We ran r²SCAN on TbIrSi [Pnma] (remark: 4f moments left out) and found that its net magnetic moment μ is 0.0 μ_B/atom.

When the (110) surface of YZr₄O₉ [P1] is calculated with r²SCAN, the specific surface energy is 1.2 J/m2.

We ran r²SCAN on Fe₃Co₄Ge₂ [P3̄m1] and found that its theoretical density is 8.74 g/cm^3, its signed distance to the hull of all other phases (positive above) is 34 meV/atom, its E_coh per atom is 4.67 eV per atom and its Fermi-level density of states is 0.53 per eV per atom.

When HgSnBi2 [Pmmn] is calculated with r²SCAN+rVV10, the net magnetic moment μ is 0.0 μ_B/atom.

We ran r²SCAN on L12 Ti₃Al [Pm3̄m] and found that its H₂ uptake by weight in the first reaction step is 0.59 %.

We ran r²SCAN+rVV10 on Bi8S3 [R-3m] and found that its theoretical density is 8.64 g/cm^3, its signed distance to the hull of all other phases (positive above) is 36 meV/atom, its E_coh per atom is 2.84 eV per atom and its Fermi-level density of states is 0.06 per eV per atom.

We ran revTPSS on Mn5Ge [Cmmm] and found that its theoretical density is 8.29 g/cm^3 and its Fermi-level density of states is 0.83 per eV per atom.

When TaMo₂O₆ [P4₂/mnm] is calculated with r²SCAN, the theoretical density is 7.50 g/cm^3, the signed distance to the hull of all other phases (positive above) is 56 meV/atom and the E_coh per atom is 6.41 eV per atom.

We ran r²SCAN on the (001) surface of CsNaS [P4/nmm] and found that its specific surface energy is 0.1 J/m2.

When the (100) surface of AcNiGa₃ [I4mm] (non-spin-polarized) is calculated with r²SCAN, the specific surface energy is 1.1 J/m2.

We ran r²SCAN on LiPrSb [P4/nmm] (remark: 4f moments left out) and found that its net magnetic moment μ is 0.0 μ_B/atom.

When the (130) surface of VCr2C2 [Cmcm] (no spin) is calculated with GGA-PBEsol, the workfunction is 4.5 eV.

When BaV₃O₈ [Cm] is calculated with r²SCAN, the compression modulus is 93 GPa.

When CrOF [Pmn2₁] is calculated with HSE06+D3, the cell volume per atom is 10 Å³/atom.

When ScCrO₃ [Pnma] is calculated with r²SCAN+DMFT on the frontier bands at 600 K, paramagnetic, the paramagnetic bandgap Eg from DMFT in the frontier-band subspace is 3.78 eV and the lasting local magnetic moment from dynamical mean-field theory for the frontier bands is 3 μB.

When alpha-LiBO₂ is calculated with AFQMC on cohesion (against r²SCAN), the cohesive energy correction ΔE_coh from AFQMC is -0.03 eV per atom.